HSE06 hybrid DFT run on diamond-cubic Ge in Fd-3m, interstitial Co, at the measured lattice, charge +1, spin 1, about Td symmetry finished: net unpaired spin on all cobalt atoms combined = 1.89 electrons, net unpaired spin on all germanium atoms combined = 0.11 electrons
LAK on r2SCAN geometries run on amorphous Ga-Zn mixed oxide with a molar Ga-to-Zn ratio of 1:2, Zn atom (bonded to 4 O and 1 H; to 4 O without the defect; 1.97 Å from the defect) at interstitial H (charge -1; as H on metal; nearest metals Zn at 1.6 Å, Zn at 2.0 Å, Zn at 2.4 Å, Ga at 2.5 Å and Ga at 2.9 Å) (remark: such values missed their lab check; a learned potential made the glass; usually not the lowest form at this charge; includes a lasting rearrangement of the glass) finished: ⁶⁷Zn quadrupolar coupling constant C_Q = -26.2 MHz
r2SCAN meta-GGA run on cubic RuAl (ruthenium aluminide) in Pm-3m, vacancy-mediated migration of calcium, on Ru's site, paired with a vacancy of Ru finished: Bader atomic charge of calcium in the transition-state configuration = 1.14 e, transition-state calcium magnetic moment = 0 μ_B, transition-state relaxation volume = 15.5 Å^3, shortest Ca–Al separation in the transition-state geometry = 2.75 Å, shortest Ca–Ru separation in the transition-state geometry = 2.89 Å
r2SCAN with semicore states run on amorphous Ga-Zn oxide (Ga:Zn = 2:1), O atom (bonded to 2 Ga and 1 Zn at 1.82 to 1.97 Å) (the higher in coupling of 2 such), defect-free, quenched sample 8 (remark: such values missed their lab check; a learned potential made the glass) finished: C_Q(¹⁷O) = 5.96 MHz
r2SCAN on HSE06 geometries run on zinc-blende GaP in F-43m, Cd on Ga's site next to O on P's site, charge -1, spin 1/2, about C3v symmetry, nucleus: P with 4 Ga at 2.36 to 2.38 Å, 6.08 Å from the atom with the most spin, mean of 6 alike (remark: this charge is never the stable one; probably depends on the cell's size) finished: atomic spin population (Voronoi partitioning) = 0.010 electrons
r2SCAN meta-GGA run on cubic SiC (silicon carbide) in F-43m, interstitial F at the perfect screw dislocation, Burgers vector 1/2⟨110⟩, line along ⟨110⟩, core structure: glide set, reconstructed with a double period, one defect per 12.3 Å of line (remark: not checked against measurements) finished: ε(+1/-1) − E_VBM in the bulk = 0.71 eV
r2SCAN meta-GGA run on zinc-blende gallium arsenide, nearest-neighbor Si_Ga–Be_Ga pair, charge 0 (remark: such values missed their lab check; one k-point can split like atoms by about 0.3 eV) finished: initial-state As 3d core-level binding energy shift relative to the pristine crystal for an atom 1.3 Å from the defect center = 0.12 eV, average change in arsenic 3d binding energy from its perfect-crystal value for 2 atoms 3.0 Å from the defect center (initial-state approximation) = -0.29 eV, average change in arsenic 3d binding energy from its perfect-crystal value for 2 atoms 3.1 Å from the defect center (initial-state approximation) = 0.35 eV, initial-state As 3d core-level binding energy shift relative to the pristine crystal for an atom 4.1 Å from the defect center = -0.30 eV, initial-state As 3d core-level binding energy shift relative to the pristine crystal for an atom 4.2 Å from the defect center = 0.39 eV
r2SCAN meta-GGA run on a Si dangling bond (backed by three O) with added SH near the interface of SiO2 on Si0.5Ge0.5(001) strained to Si, 3.2 Å into the amorphous SiO2 from interface 2 (remark: one site in one model; the site was built around H, so may be tight; a lower structure may be missing; its depth differs with its charge; not checked against measurements) finished: SH binding energy (positive = bound) vs. the free radical, charge state 0 before and after = 4.06 eV, Eb (positive = bound) vs. free SH radical, EF = E_VBM of Si0.5Ge0.5 = 4.06 eV, E_bind (gas-phase SH radical reference, >0 = bound), EF at midgap of Si0.5Ge0.5 = 4.06 eV, Eb(SH) relative to the isolated SH radical, Eb > 0 if bound, EF = EC of Si0.5Ge0.5 = 4.06 eV